Calculated properties

- Sb substituting for Si in the film (site 1, 2 Ti and 4 Si neighbors) of the amorphous Ti₀.₅₀Si₀.₅₀/Si contact (wide sample 4): a tunnelling model on HSE06 + spin-orbit coupling log10 of the specific contact resistance in Ω cm² -9.18
- Tl hopping along Si¹⁺-Si¹⁺-CH2(for O) at a Si(110)/SiO2 interface, model A (entry 29: Si-Si 2.38 Å, Si-O-Si 143°) at -1.2% strain: PET-MAD (a learned potential) formation energy with the atom's chemical potential taken in crystalline Si 2.55 eV, site energy difference (final site minus initial site) -0.126 eV
- O₂ on the clean (0001) face of ruthenium at an applied strain of +4%: PET-MAD (a learned potential) Ea for O₂ dissociation 0.00 eV, ΔE for dissociative adsorption of O₂ -7.66 eV
- a Σ7(123) grain boundary in Ir with S in hole 1 and S in hole 2: r²SCAN ΔE_seg per defect -1.67 eV, excess volume per unit grain boundary area 1.48 Å
- arsenic impurity occupying silicon site 1 in plane 4, surrounded by 4 Si, at an amorphous Co₀.₅₀Si₀.₅₀ contact on silicon (sample 1): HSE06 + spin-orbit coupling impurity segregation energy from the bulk -0.841 eV, electron injection barrier shift -0.654 eV
- Rh Σ5(310) grain boundary: PET-MAD (a learned potential) EGB 1.35 J/m2, excess volume per unit grain boundary area 0.329 Å
- Al-doped a-Ti₀.₅₀(Si,Ge)0.50/Si₀.₅Ge₀.₅ contact sample 5 (dopant on Si site 2, plane 2, coordination: 2 Ge + 2 Si): a tunnelling model on HSE06 + spin-orbit coupling log10 of the specific contact resistance in Ω cm² -9.30
- As for Si in plane 3 (site 4, with 4 Si as neighbours) at a contact of amorphous Ti0.50Si0.50 on Si, sample 17: r²SCAN change in volume relative to the undoped structure 6.27 Å³, remaining energy difference once the dopant is removed 0.00049 eV, magnitude of the residual volume change ΔV_res after dopant removal 0.11 Å³
- oxygen on a monolayer of Re on Rh(111): PET-MAD (a learned potential) adsorption energy of atomic oxygen at 1/4 monolayer coverage -4.18 eV, O adsorption energy (θ = 1/4 → 1/2 ML) -4.22 eV, differential O adsorption energy from 1/2 to 1 ML -3.72 eV, wavenumber of the perpendicular mode of adsorbed O at 1/4 ML 530 1/cm
- H₃Si-NH₂ bond activation by insertion of BCl: OrbMol (a learned potential, on PBE0 structures) ΔrE -324.12 kJ/mol
- oxygen on Rh_ML/Ir(111) exposed to 1000 L O₂ at 250 K: kinetic Monte Carlo on the mean of r2SCAN and BEEF-vdW oxygen coverage 0.51 ML
- O/Ti(0001) (10 L O₂ at 450 K): BEEF-vdW (VASP) adsorption energy of the last O atoms added -4.98 eV, mean ΔE_ads per adsorbed O atom -5.53 eV